Simulation summary

At the r²SCAN level, Cd on In's site next to N on P's site in zinc-blende InP (F-43m) (charge -1, atom: N with 3 In at 2.20 to 2.21 Å and 1 Cd at 2.30 Å, part of the defect) shows a Bader charge of N (ground state) of -1.27 e. At the HSE06-D3(BJ)//r2SCAN+rVV10 level, the reaction O-H* + NbF5 → O-NbF4* + HF (first ligand exchange) on α-Al2O3(0001) bearing 15.3 bridging OH per nm² (hydroxylated) (1.37 nm² cell) (remark: r2SCAN+rVV10 missed its lab check on barriers; other bonds change too) shows an activation barrier (from the adsorbed state) of 0.78 eV. According to RPBE//rev-vdW-DF2, the bond-breaking step HCOOH* → COOH* + H* on oxygen-precovered ruthenium (10-15), 8.9 O nm⁻² (1.35 nm² cell) (remark: the layer rearranges into a higher form than its reference, and a lower one may exist; the search may have missed a lower arrangement of the layer) has an activation barrier from the adsorbed reactant of 1.06 eV and a reverse activation barrier from the separately adsorbed products of 0.45 eV. At the LAK on r2SCAN geometries level, an O atom (bonded to 3 Ga; 3.61 Å from the defect) at interstitial H (charge -1; as a hydroxyl; nearest metals Ga at 2.4 Å, Zn at 2.5 Å, Zn at 2.6 Å, Zn at 2.6 Å and Ga at 2.7 Å) in amorphous Ga-Zn oxide (Ga:Zn = 2:1) (remark: such values missed their lab check; a learned potential made the glass; metals trap two of the electrons; includes a lasting rearrangement of the glass) shows a quadrupole coupling C_Q of ¹⁷O of 5.75 MHz. At the r²SCAN level, an In atom (bonded to 5 O; 3.77 Å from the defect) at an O vacancy (charge +2; the missing O was bonded to 2 In and 2 Zn; nearest metals Zn at 2.0 Å, In at 2.2 Å, Zn at 2.3 Å, In at 2.4 Å and In at 3.6 Å) in a-InZnO (In:Zn = 2:1) (remark: such values missed their lab check, which had only other elements; a learned potential made the glass; includes a lasting rearrangement of the glass) shows a quadrupole coupling C_Q of ¹¹⁵In of 185 MHz and a field-gradient asymmetry η of 0.65. At the PBEsol on HSE06 geometries level, Be incorporated on the Si sublattice (Be_Si) in 4H-SiC (P63mc) (4H polytype, charge -1, spin 1/2, on the hexagonal site of Si, about Cs symmetry, nucleus: Si with 4 C at 1.85 to 1.90 Å, 1.85 Å from the atom with the most spin, mean of 2 alike) (remark: the isotropic part lacks core polarization) shows an isotropic ²⁹Si hyperfine coupling a of 17.6 MHz and an axial ²⁹Si hyperfine coupling b (A∥ = a + 2b) of 0.31 MHz. According to DD-RSH-CAM, In incorporated on the La sublattice (In_La) in A-type La2O3 has a distance from the In atom to its nearest neighbour, O (charge +2) of 2.08 Å, a displacement of the In atom from the lattice site (charge +2) of 0.56 Å, a distance from the In atom to its nearest neighbour, O (charge 0) of 2.05 Å, a displacement of the In atom from the lattice site (charge 0) of 0.48 Å, a distance from the In atom to its nearest neighbour, O (charge -2) of 2.40 Å and a displacement of the In atom from the lattice site (charge -2) of 0.23 Å. At the r²SCAN level, an In atom (with a share of the trapped electrons; neighbours O at 2.25, 2.26, 2.29 and 2.61 Å; nearest metal Ga at 2.73 Å; 2.8 Å from the defect) at interstitial H (charge -1; as a hydroxyl; nearest metals Ga at 2.5 Å, Ga at 2.5 Å, Ga at 2.8 Å, In at 2.8 Å and In at 3.0 Å) in amorphous 1:2:1 indium-gallium-zinc oxide (remark: not checked against measurements; a learned potential made the glass; it may ionize in a larger cell; metals trap two of the electrons, and in HSE06 such forms are almost never as stable as charge +1; includes a lasting rearrangement of the glass; without the cell's charged background, about 0.2 eV higher per unit of positive charge; with the core hole its sign may differ) shows an initial-state In 1s binding-energy shift (relative to its element's mean in the defect-free film) of 0.25 eV and an initial-state In 1s binding-energy shift (relative to the same atom without the defect) of -0.21 eV. According to LAK with a full core hole on r2SCAN geometries, an O atom (neighbours Ga at 1.85 Å (which has 4 O), Ga at 1.86 Å (4 O), In at 2.13 Å (5 O); 3.92 Å from the defect) at an O vacancy (charge 0; the missing O was bonded to 1 In and 3 Ga; nearest metals In at 1.8 Å, Ga at 2.0 Å, Ga at 2.3 Å, Ga at 2.3 Å and Zn at 3.5 Å) in amorphous 2:3:1 indium-gallium-zinc oxide (1 eV broadening, energy scale calibrated to ZnO's measured peak) (remark: such values missed their lab check; a learned potential made the glass) has an onset of the O K-edge absorption (where the cross-section reaches 0.25 Mb) of 532.67 eV, a centroid of the O K-edge absorption (over 528 to 548 eV) of 538.42 eV, a peak energy of the O K-edge absorption (1st of 2 peaks) of 534.4 eV and a peak energy of the O K-edge absorption (2nd of 2 peaks) of 536.6 eV. At the r²SCAN level, Ni incorporated on the Sn sublattice (Ni_Sn) in rutile SnO2 (in its lowest form at each charge) (remark: the spin is unsure; not checked against measurements) shows a relaxation volume (charge -1, Fermi level at the valence band top) of -4.2 Å³ and a relaxation volume (charge -1, Fermi level at the conduction band bottom) of -12.7 Å³. According to r²SCAN, PtAl2 (Fm-3m) (fluorite-type structure, in shear on (111) along [11-2], other stresses relaxed) (remark: past the first instability in r2SCAN) has a volume change (at 35% shear strain) of -3.1 %. According to r2SCAN molecular dynamics, one impact of a neutral 15 eV Ar atom on Si0.5Ge0.5(100)-(2×1):Cl surface with one Cl bonded to each dimer atom (incident along the normal, aimed at a point 0.1 Å from the highest atom, which is Cl, on a line that passes 0.10 Å from Cl 2.0 Å above the top and 0.75 Å from Ge at the top, slab at 0 K, depths below the host's highest atom, negative above it) (remark: one trajectory, not a mean) has a kinetic energy of the slab (at 1.3 fs) of 0.00 eV, a kinetic energy of the slab (at 8.9 fs) of 0.00 eV, a kinetic energy of the slab (at 16.6 fs) of 0.02 eV, a kinetic energy of the slab (at 25.1 fs) of 0.83 eV, a kinetic energy of the slab (at 29.5 fs) of 2.96 eV and a kinetic energy of the slab (at 54.4 fs) of 11.64 eV. According to r²SCAN, an In atom (bonded to 5 O; to 4 O without the defect; 2.54 Å from the defect) at interstitial H (charge -1; as a hydroxyl; nearest metals In at 2.5 Å, In at 2.6 Å, In at 2.8 Å, In at 2.9 Å and In at 3.0 Å) in In2O3 with an amorphous structure (remark: not checked against measurements; a learned potential made the glass; it may ionize in a larger cell; metals trap two of the electrons, and in HSE06 such forms are almost never as stable as charge +1; includes a lasting rearrangement of the glass; without the cell's charged background, about 0.2 eV higher per unit of positive charge; with the core hole its sign may differ) has an initial-state In 1s binding-energy shift (relative to its element's mean in the defect-free film) of 0.17 eV and an initial-state In 1s binding-energy shift (relative to the same atom without the defect) of -0.17 eV. According to B3LYP-D4/C-PCM, the first transition state in the aqueous cleavage of the Ti-O bond of TiF3-OSi(OH)3 (a cluster model of a silicate of Ti) by HCl (3 further explicit waters, etchant at 1 mol/L, its parts already together, a path on which the metal first binds the new group; at this point: Ti-Cl forms) has a Ti-O distance (bond to the leaving group) of 1.817 Å, a magnitude of the imaginary frequency of 52 cm-1, a Ti-Cl distance (forming bond) of 3.520 Å and an angle between the forming bond and the bond to the leaving group of 73 degrees. At the r2SCAN on HSE06 geometries level, C on Ge's site next to interstitial H in diamond-cubic Ge (Fd-3m) (at the measured lattice, charge 0, spin 1/2, about C3v symmetry) shows a net spin on all the C atoms of 0.07 electrons, a net spin on all the Ge atoms of 0.80 electrons and a net spin on all the H atoms of 0.13 electrons. At the r2SCAN-D4//ωB97X-D3(BJ) level, the product complex of the gas-phase protolysis Rh(Me-amd)(CO)2 + CH3SH → Rh(CH3S)(CO)2 + HMe-amd (singlet; HMe-amd: N,N'-dimethylacetamidine, Me-amd: N,N'-dimethylacetamidinate) (remark: not checked against measurements) shows an enthalpy at 298 K relative to the separated reactants of -102.8 kJ/mol. At the r²SCAN level, an O atom (bonded to 2 Ga and 1 Zn at 1.84 to 1.94 Å) in a-GaZnO (Ga:Zn = 1:1) (defect-free, quenched sample 7) (remark: such values missed their lab check; a learned potential made the glass) shows a quadrupole coupling C_Q of ¹⁷O of 4.09 MHz and a field-gradient asymmetry η of 0.76. According to LAK on r2SCAN geometries, an In atom (bonded to 5 O; to 6 O without the defect; 3.89 Å from the defect) at an O vacancy holding two H (charge +2; as one H on metal and a hydroxyl; the missing O was bonded to 2 In and 2 Ga; nearest metals Ga at 1.8 Å, Ga at 1.9 Å, In at 2.7 Å, In at 3.2 Å and Ga at 3.5 Å) in amorphous In-Ga oxide (In:Ga = 2:1) (remark: such values missed their lab check, which had only other elements; a learned potential made the glass; includes a lasting rearrangement of the glass) has a quadrupole coupling C_Q of ¹¹⁵In of 146 MHz. According to r2SCAN+rVV10, the H interstitial near the amorphous Al2O3/monolayer MoS2 interface (1.0 Å into the amorphous Al2O3 from interface 1, bonded to 1 O at charge +1, bonded to 1 S at charge -1, Fermi level at the VBM of monolayer MoS2, against H2 molecules) (remark: one site in one model; its depth differs with its charge; not checked against measurements) has a formation energy (charge -1) of 3.02 eV. According to PBEsol, rutile-type TiO2 with 1 substitutional Pb on the Ti sublattice and 2 interstitial H per 16-formula-unit cell (lowest arrangement found, stress-free, space group P1, the ideal rutile cell's axes a ≤ b, single domain at 0 K and fixed strain) (remark: the same calculation in r2SCAN+rVV10 missed its lab check; the rutile cell can't hold a distortion that may lower it; the cell is polar, so this may be a frozen ferroelectric's response; the gap is narrow, which makes responses unsure; undoped rutile TiO2 comes out much too soft) has a lowest principal static permittivity of 119, a middle principal static permittivity of 126 and a highest principal static permittivity of 216. According to DD-RSH-CAM, Cr incorporated on the Si sublattice (Cr_Si) in alpha-quartz SiO2 (P3221) has a distance from the Cr atom to its nearest neighbour, O (charge -4) of 2.01 Å and a displacement of the Cr atom from the lattice site (charge -4) of 0.75 Å. According to LAK ΔSCF on r2SCAN geometries, an N atom (bonded to 5 Ti at 2.06 to 2.15 Å; 2.5 Å from the defect's centre; 2.1 Å into the electrode from the electrode's outer plane) at Al on Ti's site (0.4 Å outside the electrode's outer plane) in a stack of monoclinic HfO2(010) between TiN(001) electrodes (remark: atoms' shifts narrowly missed their lab check; one small model of the interface; the stack has a lower, rebuilt form) has a core-level N 1s binding energy (from the Fermi level, calibrated to one measured line) of 396.66 eV and a core-level N 1s binding-energy shift (relative to the mean line inside the electrode without the defect) of -0.31 eV. According to B3LYP-D4/C-PCM, the aqueous cleavage of the Si-H bond of Si(OSiH3)2(SiH3)-H (a cluster model of silicon's native oxide) by F⁻ with NH4⁺ (3 further explicit waters, etchant at 1 mol/L, its parts already together, associative path) (remark: this method missed its lab check) has a Gibbs energy rise at 25 °C (between the two points that set ωB97M-V's barrier) of 82.0 kJ/mol. According to r2SCAN+rVV10//rev-vdW-DF2, CH3CH2O coadsorbed with acac on Rh(111) (acac preadsorbed at 1.9 nm⁻²) (1.57 nm² cell, acac: acetylacetonate) (remark: the same calculation in rev-vdW-DF2 missed its lab check on clean surfaces; the slab's lower magnetic state isn't used) has a formation energy (against CH4(g), H2O(g) and H2(g)) of 1.30 eV.